| crystal | symmetry | method | remark | mixing energy relative to MgLa2SiO6 and MgLu2SiO6 in the R-3 structure [meV per atom] |
|---|---|---|---|---|
| MgLaLuSiO6 | R3, #146 | DFT-LDA | doubtful: it includes the strain energy of another functional's geometry | 22.70 |